one Cl atom replacing one O atom in amorphous Ga-Zn oxide (Ga:Zn atomic ratio 1:5), at the oxygen site with four zinc nearest neighbours at 1.96, 2.00, 2.02 and 2.03 Å prior to defect formation
functional: HSE06
remark: a learned potential made the glass; not checked against measurements; one site in one model
Fermi level, counted upwards from the conduction band minimum, at which the ion takes two electrons and parts into a neutral O vacancy and a distant ion (charge +1): 0.44 eV

chlorine substituting for oxygen in amorphous indium gallium zinc oxide (In:Ga:Zn = 10:1:1), site average
functional: HISS
remark: a learned potential made the glass; not checked against measurements; the sites that gave a value needn't be typical; some of the neutral vacancies are shallow in r2SCAN, and may ionise in a larger cell
Fermi level, counted upwards from the conduction band minimum, at which the ion takes two electrons and parts into a neutral O vacancy and a distant ion (charge +1): 0.32 eV

F on O's site in amorphous In-Zn oxide (In:Zn = 5:1), at an O site originally bonded to Zn at 1.90 Å, In at 2.09 Å, In at 2.22 Å
functional: HISS
remark: a learned potential made the glass; not checked against measurements; one site in one model
Fermi level, counted upwards from the conduction band minimum, at which the ion takes two electrons and parts into a neutral O vacancy and a distant ion (charge +1): 1.64 eV

one F atom replacing one O atom in amorphous Ga-Zn oxide (Ga:Zn atomic ratio 5:1), at an O site with original bond lengths of 1.81 and 1.84 Å (Ga–O) and 2.08 Å (Zn–O)
functional: DD-PBE0
remark: a learned potential made the glass; not checked against measurements; one site in one model
Fermi level, counted upwards from the conduction band minimum, at which the ion takes two electrons and parts into a neutral O vacancy and a distant ion (charge +1): -0.84 eV

Cl on O's site in amorphous In-Ga-Zn oxide (In:Ga:Zn = 1:2:1), at an O site originally bonded to Zn at 1.99 Å, In at 2.16 Å, Ga at 2.18 Å, In at 2.23 Å
functional: DD-PBE0
remark: a learned potential made the glass; not checked against measurements; one site in one model; may include the glass's own relaxation
Fermi level, counted upwards from the conduction band minimum, at which the ion takes two electrons and parts into a neutral O vacancy and a distant ion (charge +1): -0.55 eV

fluorine substituting for oxygen in amorphous indium gallium zinc oxide (In:Ga:Zn = 2:1:3), oxygen position formerly bound to one zinc (1.89 Å) and two indium atoms (2.05, 2.12 Å)
functional: DD-PBE0
remark: a learned potential made the glass; not checked against measurements; one site in one model
Fermi level, counted upwards from the conduction band minimum, at which the ion takes two electrons and parts into a neutral O vacancy and a distant ion (charge +1): 0.65 eV

one F atom replacing one O atom in amorphous In-Ga oxide (In:Ga atomic ratio 3:1), on a fourfold-coordinated O site with Ga (1.84, 1.98 Å) and In (2.24, 2.43 Å) neighbors in the defect-free host
functional: HISS
remark: a learned potential made the glass; not checked against measurements; one site in one model
Fermi level, counted upwards from the conduction band minimum, at which the ion takes two electrons and parts into a neutral O vacancy and a distant ion (charge +1): 0.81 eV

Cl on O's site in amorphous Ga-Zn oxide (Ga:Zn = 1:1), at an O site originally bonded to Ga at 1.85 Å, Ga at 1.89 Å, Zn at 1.97 Å
functional: HSE06
remark: a learned potential made the glass; not checked against measurements; one site in one model
Fermi level, counted upwards from the conduction band minimum, at which the ion takes two electrons and parts into a neutral O vacancy and a distant ion (charge +1): -0.07 eV

F on O's site in amorphous In-Ga oxide (In:Ga = 1:1), at an O site originally bonded to Ga at 1.82 Å, In at 2.03 Å, Ga at 2.11 Å
functional: r2SCAN
remark: a learned potential made the glass; not checked against measurements; one site in one model
Fermi level, counted upwards from the conduction band minimum, at which the ion takes two electrons and parts into a neutral O vacancy and a distant ion (charge +1): 0.54 eV

chlorine substituting for oxygen in amorphous indium gallium zinc oxide (In:Ga:Zn = 1:1:2), on a fourfold-coordinated O site with Zn (1.97, 2.07 Å) and In (2.13, 2.29 Å) neighbors in the defect-free host
functional: HISS
remark: a learned potential made the glass; not checked against measurements; one site in one model
Fermi level, counted upwards from the conduction band minimum, at which the ion takes two electrons and parts into a neutral O vacancy and a distant ion (charge +1): 0.16 eV

one Cl atom replacing one O atom in amorphous In-Zn oxide (In:Zn atomic ratio 2:1), at the oxygen site with four indium nearest neighbours at 2.10, 2.18, 2.26 and 2.26 Å prior to defect formation
functional: r2SCAN
remark: a learned potential made the glass; not checked against measurements; one site in one model
Fermi level, counted upwards from the conduction band minimum, at which the ion takes two electrons and parts into a neutral O vacancy and a distant ion (charge +1): 0.92 eV

one Cl atom replacing one O atom in amorphous In-Ga oxide (In:Ga atomic ratio 1:5), O site, d(O–Ga) = 1.91, 2.06, 2.07 Å and d(O–In) = 2.33 Å in the defect-free cell
functional: HISS
remark: a learned potential made the glass; not checked against measurements; one site in one model; includes a lasting rearrangement of the glass
Fermi level, counted upwards from the conduction band minimum, at which the ion takes two electrons and parts into a neutral O vacancy and a distant ion (charge +1): 0.15 eV

one F atom replacing one O atom in amorphous In-Zn oxide (In:Zn atomic ratio 1:2), O site, d(O–Zn) = 1.92, 1.99, 2.08 Å and d(O–In) = 2.10 Å in the defect-free cell
functional: DD-PBE0
remark: a learned potential made the glass; not checked against measurements; one site in one model
Fermi level, counted upwards from the conduction band minimum, at which the ion takes two electrons and parts into a neutral O vacancy and a distant ion (charge +1): 0.28 eV

Cl_O defect in melt-quenched amorphous InGaZnO4 (quench rate: 3 K/ps), O site with d(O–Ga) = 1.87 Å, d(O–Zn) = 2.06 Å, d(O–In) = 2.12 Å in the defect-free cell
functional: HSE06 (relaxed in HSE06)
remark: a learned potential made the glass; not checked against measurements; one site in one model
Fermi level, counted upwards from the conduction band minimum, at which the ion takes two electrons and parts into a neutral O vacancy and a distant ion (charge +1): 0.66 eV

F on O's site in amorphous In-Ga oxide (In:Ga = 1:2), at an O site originally bonded to Ga at 1.87 Å, Ga at 1.88 Å, Ga at 2.04 Å
functional: HISS
remark: a learned potential made the glass; not checked against measurements; one site in one model; includes a lasting rearrangement of the glass
Fermi level, counted upwards from the conduction band minimum, at which the ion takes two electrons and parts into a neutral O vacancy and a distant ion (charge +1): 0.38 eV

fluorine substituting for oxygen in amorphous indium gallium zinc oxide (In:Ga:Zn = 3:1:2), at the oxygen site with four indium nearest neighbours at 2.08, 2.16, 2.20 and 2.28 Å prior to defect formation
functional: HSE06
remark: a learned potential made the glass; not checked against measurements; one site in one model
Fermi level, counted upwards from the conduction band minimum, at which the ion takes two electrons and parts into a neutral O vacancy and a distant ion (charge +1): 0.47 eV

Cl on O's site in amorphous In2O3, at an O site originally bonded to In at 2.06 Å, In at 2.13 Å, In at 2.21 Å, In at 2.44 Å
functional: DD-PBE0
remark: a learned potential made the glass; not checked against measurements; one site in one model
Fermi level, counted upwards from the conduction band minimum, at which the ion takes two electrons and parts into a neutral O vacancy and a distant ion (charge +1): 0.51 eV

fluorine substituting for oxygen in amorphous indium gallium zinc oxide (In:Ga:Zn = 1:1:4), at an O site with original bond lengths of 1.85 and 1.85 Å (Ga–O) and 1.92 Å (Zn–O)
functional: HSE06 (relaxed in HSE06)
remark: a learned potential made the glass; not checked against measurements; one site in one model
Fermi level, counted upwards from the conduction band minimum, at which the ion takes two electrons and parts into a neutral O vacancy and a distant ion (charge +1): 0.64 eV

fluorine substituting for oxygen in amorphous indium gallium zinc oxide (In:Ga:Zn = 5:1:3), on a fourfold-coordinated O site with Zn (1.91, 1.98 Å) and In (2.29, 2.50 Å) neighbors in the defect-free host
functional: r2SCAN
remark: a learned potential made the glass; not checked against measurements; one site in one model; includes a lasting rearrangement of the glass
Fermi level, counted upwards from the conduction band minimum, at which the ion takes two electrons and parts into a neutral O vacancy and a distant ion (charge +1): 1.52 eV

chlorine substituting for oxygen in amorphous indium gallium zinc oxide (In:Ga:Zn = 4:1:1), at the oxygen site with four indium nearest neighbours at 2.12, 2.15, 2.17 and 2.20 Å prior to defect formation
functional: DD-PBE0
remark: a learned potential made the glass; not checked against measurements; one site in one model; includes a lasting rearrangement of the glass
Fermi level, counted upwards from the conduction band minimum, at which the ion takes two electrons and parts into a neutral O vacancy and a distant ion (charge +1): 0.68 eV

F on O's site in amorphous In-Ga-Zn oxide (In:Ga:Zn = 2:1:1), at an O site originally bonded to In at 2.10 Å, In at 2.17 Å, In at 2.19 Å, In at 2.38 Å
functional: HSE06 (relaxed in HSE06)
remark: a learned potential made the glass; not checked against measurements; one site in one model
Fermi level, counted upwards from the conduction band minimum, at which the ion takes two electrons and parts into a neutral O vacancy and a distant ion (charge +1): 0.53 eV

chlorine substituting for oxygen in amorphous indium gallium zinc oxide (In:Ga:Zn = 3:1:1), oxygen position formerly bound to one gallium (1.83 Å) and two indium atoms (2.07, 2.20 Å)
functional: r2SCAN
remark: a learned potential made the glass; not checked against measurements; one site in one model; includes a lasting rearrangement of the glass
Fermi level, counted upwards from the conduction band minimum, at which the ion takes two electrons and parts into a neutral O vacancy and a distant ion (charge +1): 1.07 eV

F_O defect in amorphous Ga2O3, on a threefold-coordinated O site with Ga neighbors at 1.82, 1.87 and 2.16 Å in the pristine host
functional: HISS
remark: a learned potential made the glass; not checked against measurements; one site in one model
Fermi level, counted upwards from the conduction band minimum, at which the ion takes two electrons and parts into a neutral O vacancy and a distant ion (charge +1): -0.40 eV

F on O's site in amorphous In-Ga-Zn oxide (In:Ga:Zn = 1:3:2), at an O site originally bonded to Ga at 1.84 Å, Ga at 1.85 Å, Zn at 1.99 Å
functional: HSE06
remark: a learned potential made the glass; not checked against measurements; one site in one model; it settled at another place or with other bonds
Fermi level, counted upwards from the conduction band minimum, at which the ion takes two electrons and parts into a neutral O vacancy and a distant ion (charge +1): 0.31 eV